First-principles data

Crystal  Space group  Functional  Remark  Result
Cs2 S4 Sr1 Zn2  C2/m  EV93  doubtful  orientationally averaged effective hole mass (harmonic average) 1.129 mₑ
CsKS2  P-62m  TPSS  doubtful  orientationally averaged effective hole mass (harmonic average) 2.868 mₑ
AgAuAl2O4  P-6m2  DFT-r2SCAN  -  orientationally averaged effective hole mass (harmonic average) 0.482 mₑ
S2 Sn1 Zn1  Cm  r2SCAN+D3(BJ)-ATM+SOC  -  orientationally averaged effective hole mass (harmonic average) 0.467 mₑ
SnGe2SiS8  P2  DFT-r2SCAN  doubtful  orientationally averaged effective hole mass (harmonic average) 1.417 mₑ
InPS2Se2  C2  DFT-r2SCAN  -  orientationally averaged effective hole mass (harmonic average) 0.751 mₑ
Sn4Hg2Se3Te3  Pm  DFT-r2SCAN  -  orientationally averaged effective hole mass (harmonic average) 1.163 mₑ; median optical excitation energy 2.197 eV
BaGe7As10P2  P-1  DFT-PBEsol  -  orientationally averaged effective hole mass (harmonic average) 0.357 mₑ; ΔH_mix relative to BaGe7P12 (R-3) and BaGe7As12 (R-3) 5.001 meV/atom